Mg-Al-Zn compound Mg$_{5}$AlZn$_{2}$ [Amm2] / DFT-r2SCAN (remark: doubtful: the cell and its end members may not have kept one structure) / Mg$_{5}$Al$_{3}$–Mg$_{5}$Zn$_{3}$ mixing energy (Amm2 endmembers as reference) 7.367 meV per atom